First-principles data

CsCu2Se2 (I4/mmm, #139); GGA-PBE; magnetic moment: 0.0 μB/atom
Na2TiF6 (P-31m, #162); r²SCAN; magnetic moment: 0.0 μB/atom
LiBaPt (P4/nmm, #129); r²SCAN+rVV10; magnetic moment: 0.0 μB/atom
NaTaF6 (R-3, #148); r²SCAN+rVV10; magnetic moment: 0.0 μB/atom
BaSr2TiO5 (P4/mmm, #123); r²SCAN; magnetic moment: 0.0 μB/atom
LiSr4B3N6 (Im-3m, #229); r²SCAN; magnetic moment: 0.0 μB/atom
K3InV2O8 (P-3m1, #164); r²SCAN; magnetic moment: 0.0 μB/atom
BiGaS3 (Ama2, #40); optB86b-vdW; magnetic moment: 0.0 μB/atom
ZrZn2Al (Fm-3m, #225); GGA-PBE; magnetic moment: 0.0 μB/atom
Ba2CaF6 (P-3); r²SCAN+rVV10; magnetic moment: 0.0 μB/atom
antiperovskite Sc3InN (Pm-3m); GGA-PBE; magnetic moment: 0.0 μB/atom
Y3CuAg2In3 (P-62m, #189); r²SCAN; magnetic moment: 0.0 μB/atom
CsPbOF (P4/nmm, #129); r²SCAN+rVV10; magnetic moment: 0.0 μB/atom
layered perovskite NaLaTiO4; r²SCAN; magnetic moment: 0.0 μB/atom
ThAlSi2 (P-3m1, #164); r²SCAN; magnetic moment: 0.0 μB/atom
TlBi4O4Cl7 (Cc, #9); HSE06+D3; magnetic moment: 0.0 μB/atom